{"formula": "hcp titanium", "xc": "AM05", "average DOS within approximately ±0.2 eV of the Fermi level [states/eV per atom]": 1.067, "average electron speed at the Fermi level [10⁵ m/s]": 2.752}
{"formula": "B33 ZrNi", "sg": "Cmcm", "xc": "PBEsol+SOC", "average DOS within approximately ±0.2 eV of the Fermi level [states/eV per atom]": 0.686, "average electron speed at the Fermi level [10⁵ m/s]": 3.125}
{"formula": "HfTi3N4", "sg": "Cmmm", "xc": "DFT (LDA)", "average DOS within approximately ±0.2 eV of the Fermi level [states/eV per atom]": 0.405}
{"formula": "hcp yttrium", "sg": "P63/mmc", "xc": "DFT-PBE", "remark": "doubtful", "average DOS within approximately ±0.2 eV of the Fermi level [states/eV per atom]": 1.985}